According to rSCAN, a N substitutional on O (N_O) (2-fold site) in HgGeO3 [R32] (1 in 18) has a density of states within about 0.4 eV of the Fermi level of 0.155 states/eV per atom.